Calculated properties

| Formula | System | Theory | Remark | Work function with the adsorbate [eV] |
|---|---|---|---|---|
| clean cubic TaN(100) in a distorted geometry | reacted SOCl2 (split into OS (on Ta) and 2 × Cl (on Ta)), surface concentration Γ = 0.65 nm⁻² | r²SCAN on r²SCAN+rVV10 geometries | the thin slab distorts; the surface is metastable, as it has a lower form; other products may be lower | 4.53 |